Simulation summary

* 3C-carborundum [F$\bar{4}$3m, no. 216], Na$_{\mathrm{i}}$, charge +1, no free-carrier scattering, 1e20 defects/cm³: r2SCAN + T-matrix and Boltzmann transport (remark: this method missed its lab check on dopants that give free carriers; the defect's scattering is probably a little low; may not be converged in the phonon mesh) κ$_{lat}$ at 300 K with defect-induced IFC changes alone (defect mass set to zero) 313 W m-1 K-1